[HSE06-D3(BJ)//r2SCAN+rVV10 with a CCSD(T) cluster correction] geminal-silanol-terminated α-quartz SiO₂(0001) (9.7 OH nm⁻²), etch step (*O)2SiF2 + CH2F2(g) → (*O)SiF3 + *OCH2F (CH2F2 breaking the Si-O back bond), in-plane cell area of 1.44 nm² (remark: r2SCAN+rVV10 missed its lab check on barriers; a lower path may exist): activation energy from the adsorbed state = 3.38 eV, saddle-point energy relative to the separated-reactant asymptote = 3.06 eV, reverse barrier height = 1.57 eV
[r2SCAN+rVV10] otherwise hydrogen-covered silicon (001)-(2×1) surface, reaction AsH3(g) → AsH2* + H* (dissociative adsorption; AsH2 goes to the Si atom and H to the Ge atom) at the two atoms of one dimer (bare Si and bare Ge), surface supercell of 2.36 nm² (remark: this method missed its lab check on barriers): activation energy from the adsorbed state = 0.57 eV, ΔE_TS with reactants at infinite separation as reference = -0.32 eV, activation energy of the reverse reaction = 1.93 eV
[optB88-vdW//r2SCAN+rVV10] OH- and NH-terminated β-Si₃N₄(0001) (6.0 OH/nm², 6.0 NH/nm²), reaction O-H* + RuCpEt(CO)2 → O-Ru(C5H5)(CO)2* + C2H6 (RuCpEt(CO)2 = dicarbonyl(cyclopentadienyl)(ethyl)ruthenium), supercell area of 1.50 nm² (remark: r2SCAN+rVV10 missed its lab check on barriers; the slab has a lower form): activation barrier from the adsorbed state = 1.30 eV, ΔE‡ relative to the separated reactants = 0.47 eV
[r2SCAN+rVV10] mono-H-terminated Si(111), one H per top-layer Si, etch step (*Si)GeI3 + H(g) → *Si• + GeHI3(g) (H• breaking the last Ge-Si back bond, from the Ge side), cell area 1.15 nm² (remark: this method missed its lab check on barriers; semilocal DFT tends to lower or remove radicals' barriers): activation energy from the adsorbed state = 0.20 eV, saddle-point energy relative to the separated reactants = 0.10 eV
[HSE06-D3(BJ)//r2SCAN+rVV10] hydrogen-terminated 4H-SiC(0001) surface with one H bonded to each topmost Si, reaction Si-H* + MoO2Cl2 → Si-Cl* + MoHO2Cl, supercell area of 0.98 nm² (remark: r2SCAN+rVV10 missed its lab check on barriers; on the hexagonally stacked one of this polytype's two terraces): activation barrier from the adsorbed state = 1.48 eV, ΔE‡ relative to the separated reactants = 0.99 eV